AlAu14Mg (space group P4/mmm), In_Au (site 4 of 5), substitution level 1/28 by GAM (remark: doubtful: the k-mesh, or the interpolation on it, may be too coarse) => DOS near E_F (about ±0.4 eV) 0.310 states/eV per atom